Calculated properties

When H2 adsorbed on Al/Sc-terminated Al3Sc(111) precovered with 6.0 I per nm² (1.16 nm² cell) is calculated with rev-vdW-DF2 (remark: this method missed its lab check on clean surfaces; it binds differently on the clean surface), the adsorption energy difference from the bare surface (positive if weaker) is 0.23 eV.
When Rh on Mg's site in rutile MgF2 (P42/mnm) is calculated with DD-RSH-CAM (remark: a further charge may be stable), the lowest stable charge state is -1 e.
We ran r2SCAN on r2SCAN+rVV10 geometries on an O atom (in ClMoO2; bonded to Mo; one of 2 alike) of the adsorbed product of the step C-H* + MoO2Cl2 → C-MoO2Cl* + HCl on diamond(111), with one H on each top C atom (adsorbed at an areal density of 1.14/nm²) (remark: the product may have lower forms; less sure, as electrons probably drifted into a level that the hole pulls down) and found that its q_Bader(O) with the core hole (hole charge included) is -0.54 e and its Bader electrons gained by the adsorbate upon core-hole creation (overestimates the charge transfer) is 0.53.
When scandium substituting for a single silicon atom 3.1 Å beneath the nickel-terminated (100) surface of delta-Ni2Si (indices refer to a cell with b < a < c) is calculated with BEEF-vdW on rescaled rev-vdW-DF2 geometries (remark: the same calculation in rev-vdW-DF2 missed its lab check on pure metals; the clean slab may be magnetic; run without spin, though it may be magnetic; metastable, as a structure with a displaced host atom lies lower), the reaction energy ΔE for host + Sc(s) → Sc-substituted host + Si(s) is 0.72 eV.
We ran LAK on r2SCAN geometries on an O atom (bonded to 3 In and 1 Zn; 2.52 Å from the defect) at an O vacancy (charge +2; the missing O was bonded to 3 In; nearest metals In at 2.1 Å, In at 2.3 Å, In at 2.4 Å, In at 3.0 Å and In at 3.2 Å) in amorphous 5:1:6 indium-gallium-zinc oxide (remark: such values missed their lab check; a learned potential made the glass) and found that its ¹⁷O QCC (C_Q) is -2.50 MHz.
We ran DD-r2SCAN + one-dimensional multiphonon theory with HSE06 coupling on Li on Al's site in α-Al2O3 (R-3c) (net spin 1 μB at charge -1 and 0 μB at charge -2) (remark: from an extrapolated curve; near or past the s-wave limit, so it only shows fast capture; such values missed their lab check badly, and real capture can be far faster) and found that its hole capture cross section by direct multiphonon emission at 300 K for the defect in charge state -2 is 7.4e-15 cm².
When Cl diffusion along the coincidence interface of Cu(001) with TiN(001) (domain-matched at 13:9 surface unit cells, 33.7° twist, TiN carrying strains of 1.5% and 1.5%) is calculated with RPBE (remark: the same calculation in r2SCAN missed its lab check; an idealized interface), the energy of substitutional Cl relative to the lowest-energy Cl configuration there is 0.02 eV, the energy of the Cl_Cu–V_Cu pair relative to the most stable Cl state there is 0.00 eV and the excess energy of interstitial or interstitialcy Cl over the most favorable Cl state there is 0.37 eV.
When interstitial Cl in rhombohedral Bi2Se3 (R-3m) (in the growth that favours it most, with chemical potentials relative to the elements of -1.36 eV for Cl) is calculated with r2SCAN+rVV10 with HSE06 band edges (remark: a lower state may be missing; not converged with the cell's size; not checked against measurements), the ΔE_f(q = +1) with the Fermi energy at the VBM is 1.51 eV.